DFT results

A Zn substitutional on Al adjacent to a C substitutional on Al (ZnAl–CAl) in sapphire (Al$_{2}$O$_{3}$) (charge 0, atom: C with 3 O at 1.28 to 1.32 Å, part of the defect) was studied in PBEsol ΔSCF on r2SCAN geometries (remark: such values missed their lab check; less sure, as charge may have moved towards the hole), where its core-level C 1s binding-energy shift (relative to C on Al's site at charge +1) equals -0.49 eV.
A C atom (in CH2; bonded to 2 H, and to 2 Ir of the surface) of the adsorbed product of the step Me* → CH2* + H* (earlier: Me is adsorbed alone) on clean (111) surface of iridium (surface coverage 0.98 nm⁻²) was studied in PBEsol ΔSCF on r2SCAN+rVV10 geometries (remark: not checked against measurements; the product may have lower forms), where its core-level C 1s binding-energy shift (relative to C bonded to 4 H in gaseous CH4, after adding the adsorbate-free surface's work function) equals -1.98 eV.
Within r2SCAN ΔSCF on r2SCAN+rVV10 geometries, a C atom (in C2H3O2; bonded to 2 O and C, and to La of the surface) of reacted acetic acid (split into C2H3O2 (on La) and H (on O)) on bare hexagonal La2O3(0001) (coverage 0.83 per nm²) (remark: not checked against measurements; other products may be lower; a little less sure, as it converged slowly) is found to have a core-level C 1s binding-energy shift (relative to C bonded to 2 O and C in gaseous AcOH) of -2.08 eV and a final-state (screening) part of the C 1s shift (relative to C bonded to 2 O and C in gaseous AcOH) of -1.91 eV.
Within r2SCAN ΔSCF on r2SCAN+rVV10 geometries, a C atom (in C6H18HfN3; bonded to 3 H and N; one of 6 alike) of the adsorbed product of the step Hf(NMe2)4 → Hf(NMe2)3* + NMe2* on bare (110)-oriented surface of rutile-structured TiO$_{2}$ (surface coverage 0.87 nm⁻²) (remark: not checked against measurements; the product may have lower forms) is found to have a core-level C 1s binding-energy shift (relative to C bonded to 3 H and N in gaseous Hf(NMe2)4) of -0.11 eV, an initial-state part of the C 1s shift (relative to C bonded to 3 H and N in gaseous Hf(NMe2)4) of 1.28 eV and a final-state (screening) part of the C 1s shift (relative to C bonded to 3 H and N in gaseous Hf(NMe2)4) of -1.39 eV.
Within RPBE ΔSCF on r2SCAN+rVV10 geometries, a C atom (in C2H5; bonded to 2 H and C, and to Al and 2 Ni of the surface) of reacted GaEt3 (split into C4H10Ga (on Al and Ni) and C2H5 (on Al and Ni)) on bare NiAl(110) (coverage 1.08 per nm²) (remark: not checked against measurements; other products may be lower) is found to have a core-level C 1s binding-energy shift (relative to C bonded to 2 H, C and Ga in gaseous GaEt3, after adding the adsorbate-free surface's work function) of -0.87 eV.
A C atom (in a molecule with no bond to the surface; bonded to 2 H, O and C) of intact adsorbed BuOH on α-cristobalite SiO$_{2}$ (101) with silanol number α$_{OH}$ = 4.9 nm⁻² (single silanols) (surface coverage 0.61 nm⁻²) was studied in HSE06 ΔSCF on r2SCAN+rVV10 geometries (remark: not checked against measurements), where its core-level C 1s binding-energy shift (relative to C bonded to 2 H, O and C in gaseous BuOH) equals 0.19 eV.
A C atom (in C2H6N; bonded to 3 H and N; one of 2 alike) of the adsorbed product of the step SiMe3* → SiMe2* + Me* (earlier: SiMe3(NMe2) dissociates at its bond to NMe2) on clean (0001) surface of ruthenium (surface coverage 0.99 nm⁻²) was studied in PBEsol ΔSCF on r2SCAN+rVV10 geometries (remark: not checked against measurements; the product may have lower forms), where its core-level C 1s binding-energy shift (relative to C bonded to 3 H and N in gaseous SiMe3(NMe2), after adding the adsorbate-free surface's work function) equals -0.77 eV.
Within PBEsol ΔSCF on r2SCAN+rVV10 geometries, a C atom (in C3H10NSi; bonded to 3 H and Si; one of 3 alike) of reacted SiMe3(NHSiMe3) (split into C3H9Si (on O) and C3H10NSi (on Zr)) on bare monoclinic ZrO2(-111) (coverage 0.75 per nm²) (remark: not checked against measurements; other products may be lower) is found to have a core-level C 1s binding-energy shift (relative to C bonded to 3 H and Si in gaseous SiMe3(NHSiMe3)) of -0.41 eV.
Within r2SCAN ΔSCF on r2SCAN+rVV10 geometries, a C atom (bonded to H, 2 C and Ru; one of 3 alike) of intact adsorbed (2,4-dimethylpentadienyl)(ethylcyclopentadienyl)ruthenium on clean (110) surface of tungsten (surface coverage 0.88 nm⁻²) (remark: not checked against measurements; partly dissociated, with a bond stretched by over 18%) is found to have a core-level C 1s binding-energy shift (relative to C bonded to H, 2 C and Ru in gaseous Ru(EtCp)(dmpd), 1.43, 1.43 and 2.22 Å from its heavy neighbours, after adding the adsorbate-free surface's work function) of -0.19 eV, an initial-state part of the C 1s shift (relative to C bonded to H, 2 C and Ru in gaseous Ru(EtCp)(dmpd), 1.43, 1.43 and 2.22 Å from its heavy neighbours, after adding the adsorbate-free surface's work function) of 1.75 eV and a final-state (screening) part of the C 1s shift (relative to C bonded to H, 2 C and Ru in gaseous Ru(EtCp)(dmpd), 1.43, 1.43 and 2.22 Å from its heavy neighbours, after adding the adsorbate-free surface's work function) of -1.94 eV.
A C atom (bonded to 3 H and Si) of intact adsorbed SiMeCl3 on bare (110) face of RuAl (surface coverage 1.00 nm⁻²) was studied in RPBE ΔSCF on r2SCAN+rVV10 geometries (remark: not checked against measurements; at best metastable, as a reacted form is lower), where its core-level C 1s binding-energy shift (relative to C bonded to 3 H and Si in gaseous SiMeCl3, after adding the adsorbate-free surface's work function) equals -1.25 eV.
Within PBEsol ΔSCF on r2SCAN+rVV10 geometries, a C atom (in C2H5Zn; bonded to 2 H, C and Zn) of reacted ZnEt2 (split into C2H5Zn (on Al) and C2H5 (on Al)) on clean (111) surface of aluminum (surface coverage 0.91 nm⁻²) (remark: not checked against measurements; other products may be lower) is found to have a core-level C 1s binding-energy shift (relative to C bonded to 2 H, C and Zn in gaseous ZnEt2, after adding the adsorbate-free surface's work function) of -2.00 eV.
A C atom (bonded to 3 H and C; one of 2 alike) of intact adsorbed AlMe2(OiPr) on bare C54-phase TiSi$_{2}$(001) (surface coverage 0.64 nm⁻²) was studied in r2SCAN ΔSCF on r2SCAN+rVV10 geometries (remark: not checked against measurements; the thin slab distorts; the surface is metastable, as it has a lower form; a bond of the surface opens), where its core-level C 1s binding-energy shift (relative to C bonded to 3 H and C in gaseous AlMe2(OiPr), after adding the adsorbate-free surface's work function) equals -1.31 eV, its initial-state part of the C 1s shift (relative to C bonded to 3 H and C in gaseous AlMe2(OiPr), after adding the adsorbate-free surface's work function) equals 0.47 eV and its final-state (screening) part of the C 1s shift (relative to C bonded to 3 H and C in gaseous AlMe2(OiPr), after adding the adsorbate-free surface's work function) equals -1.78 eV.
A C atom (bonded to 2 H and C, and to Si of the surface; one of 2 alike) of intact adsorbed C2H4 on clean Si(100)-p(2×2) with buckled dimers (surface coverage 0.85 nm⁻²) was studied in PBEsol ΔSCF on r2SCAN+rVV10 geometries (remark: not checked against measurements), where its core-level C 1s binding-energy shift (relative to C bonded to 2 H and C in gaseous C2H4) equals -1.99 eV.
Within r2SCAN ΔSCF on r2SCAN+rVV10 geometries, a C atom (bonded to H and 2 C, and to N of the surface; C-C 1.55 to 1.57 Å, C-surface N 1.49 Å) of intact adsorbed aniline on bare β-Si3N4(0001) (coverage 0.67 per nm²) (remark: not checked against measurements; the surface is metastable, as it has a lower form) is found to have a core-level C 1s binding-energy shift (relative to C bonded to H and 2 C in gaseous aniline, 1.39 and 1.39 Å from its heavy neighbours) of 2.03 eV, an initial-state part of the C 1s shift (relative to C bonded to H and 2 C in gaseous aniline, 1.39 and 1.39 Å from its heavy neighbours) of 3.09 eV and a final-state (screening) part of the C 1s shift (relative to C bonded to H and 2 C in gaseous aniline, 1.39 and 1.39 Å from its heavy neighbours) of -1.06 eV.
Within PBEsol ΔSCF on r2SCAN+rVV10 geometries, a C atom (bonded to 3 H and O) of intact adsorbed Hf(MeCp)2Me(OMe) on hydroxyl-covered monoclinic HfO$_{2}$($\bar{1}$11) with OH densities of 2.3 nm⁻² (terminal) and 2.3 nm⁻² (bridging) (surface coverage 0.76 nm⁻²) (remark: not checked against measurements) is found to have a core-level C 1s binding-energy shift (relative to C bonded to 3 H and O in gaseous Hf(MeCp)2Me(OMe)) of -0.67 eV.
Within RPBE ΔSCF on r2SCAN+rVV10 geometries, a C atom (in C2H5Zn; bonded to 3 H and C) of the adsorbed product of the step ZnEt2 → ZnEt* + Et* on clean (110) surface of molybdenum (surface coverage 0.89 nm⁻²) (remark: not checked against measurements; the product may have lower forms; a charge-transfer final state, so the main line may lie higher) is found to have a core-level C 1s binding-energy shift (relative to C bonded to 3 H and C in gaseous ZnEt2, after adding the adsorbate-free surface's work function) of -1.49 eV.
A C atom (bonded to 3 Si at 1.82 to 1.85 Å and 1 Al at 2.33 Å; 0.0 Å from the defect's centre; 0.9 Å into the 4H-SiC from the interface at the C face (000-1) of 4H-SiC) at a C dangling bond (backed by three Si) (charge -1; 0.9 Å into the 4H-SiC from the interface at the C face (000-1) of 4H-SiC) in a stack of Al2O3 on 4H-SiC(0001) was studied in r2SCAN ΔSCF on HSE06 geometries (remark: atoms' shifts narrowly missed their lab check; one small model of the interface), where its core-level C 1s binding-energy shift (relative to the same atom without the defect) equals -1.45 eV.
Within PBEsol ΔSCF on r2SCAN+rVV10 geometries, a C atom (in CH3Al; bonded to 3 H and Al) of the adsorbed product of the step AlMe2* → AlMe* + Me* (earlier: AlMe3 monomer dissociates at its bond to Me) on bare amorphous InGaZnO4 (coverage 0.86 per nm²) (remark: not checked against measurements; one small patch, and a learned potential made the glass; the product may have lower forms) is found to have a core-level C 1s binding-energy shift (relative to C bonded to 3 H and Al in gaseous AlMe3) of 0.00 eV.
A C atom (in C3H7O; bonded to 3 H and C; C-C 1.52 Å) of reacted iPrOH (split into C3H7O (on Al) and H (on N)) on bare AlN(10-10) (coverage 1.08 per nm²) was studied in r2SCAN ΔSCF on r2SCAN+rVV10 geometries (remark: not checked against measurements; other products may be lower), where its core-level C 1s binding-energy shift (relative to C bonded to 3 H and C in gaseous iPrOH) equals -1.23 eV, its initial-state part of the C 1s shift (relative to C bonded to 3 H and C in gaseous iPrOH) equals -0.15 eV and its final-state (screening) part of the C 1s shift (relative to C bonded to 3 H and C in gaseous iPrOH) equals -1.08 eV.
Within r2SCAN ΔSCF on r2SCAN+rVV10 geometries, a C atom (bonded to 3 H and C) of intact adsorbed BuNH2 on bare (100) face of TiN (surface coverage 0.86 nm⁻²) (remark: not checked against measurements; the hole is probably overscreened in this small cell) is found to have a core-level C 1s binding-energy shift (relative to C bonded to 3 H and C in gaseous BuNH2, after adding the adsorbate-free surface's work function) of -1.51 eV and a final-state (screening) part of the C 1s shift (relative to C bonded to 3 H and C in gaseous BuNH2, after adding the adsorbate-free surface's work function) of -2.11 eV.
Within r2SCAN ΔSCF on r2SCAN+rVV10 geometries, a C atom (bonded to O and Co; C-O 1.14 Å, C-Co 1.75 Å) of intact adsorbed Co(CO)3(NO) on clean CoSi$_{2}$(111) surface with Si–Co–Si trilayer termination (surface coverage 0.91 nm⁻²) (remark: not checked against measurements; at best metastable, as a reacted form is lower) is found to have a core-level C 1s binding-energy shift (relative to C bonded to O and Co in gaseous Co(CO)3(NO), after adding the adsorbate-free surface's work function) of -2.09 eV, an initial-state part of the C 1s shift (relative to C bonded to O and Co in gaseous Co(CO)3(NO), after adding the adsorbate-free surface's work function) of 0.69 eV and a final-state (screening) part of the C 1s shift (relative to C bonded to O and Co in gaseous Co(CO)3(NO), after adding the adsorbate-free surface's work function) of -2.78 eV.
A C atom (bonded to 3 H and C) of intact adsorbed EtCOOH on bare Pnma-NiSi(010) (shortest cell edge along b) (surface coverage 0.89 nm⁻²) was studied in RPBE ΔSCF on r2SCAN+rVV10 geometries (remark: not checked against measurements; the thin slab distorts; the surface is metastable, as it has a lower form; at best metastable, as a reacted form is lower; a bond of the surface opens), where its core-level C 1s binding-energy shift (relative to C bonded to 3 H and C in gaseous EtCOOH, after adding the adsorbate-free surface's work function) equals -1.87 eV.
A C atom (bonded to H and 2 C, and to Rh of the surface; one of 6 alike) of intact adsorbed benzene on clean (111) surface of rhodium (surface coverage 1.01 nm⁻²) was studied in RPBE ΔSCF on r2SCAN+rVV10 geometries (remark: not checked against measurements), where its core-level C 1s binding-energy shift (relative to C bonded to H and 2 C in gaseous C6H6, after adding the adsorbate-free surface's work function) equals -0.96 eV.
Within HSE06 ΔSCF on r2SCAN+rVV10 geometries, a C atom (in C6H18N3Zr; bonded to 3 H and N; one of 6 alike) of the adsorbed product of the step O-H* + Zr(NMe2)4 → O-Zr(NMe2)3* + HNMe2 on hydroxylated wurtzite ZnO(0001) with a bridging OH density of 5.6 × 10¹⁴ cm⁻² (surface coverage 0.92 nm⁻²) (remark: not checked against measurements; the slab has an unscreened polarization field; the product may have lower forms) is found to have a core-level C 1s binding-energy shift (relative to C bonded to 3 H and N in gaseous Zr(NMe2)4) of -2.34 eV.